Computed values

Ru-Pt compound Ru₇Pt [#187] | PET-OMAD-S (machine-learned potential) | lowest optical phonon frequency at Γ (imaginary shown as negative): 61.25 cm⁻¹
chalcopyrite ZnGeP₂, [100], [001] shear strain component = +3.38% | r²SCAN+D3(BJ) | lowest optical phonon frequency at Γ (imaginary shown as negative): 100.2 cm⁻¹ | ε∞ (isotropic average): 10.53 | directionally averaged long-wavelength refractive index: 3.244; vs observed: unstrained ZnGeP2 (chalcopyrite, I-42d): electronic permittivity = 10.07, refractive index = 3.09
Cu2Co2PtNi [P4/mmm] | HSE06 hybrid DFT (remark: doubtful) | lowest optical phonon frequency at Γ (imaginary shown as negative): -148.6 cm⁻¹
tantalum silicide (TaSi) [#63] | DFT (PBEsol) | lowest optical phonon frequency at Γ (imaginary shown as negative): 137.1 cm⁻¹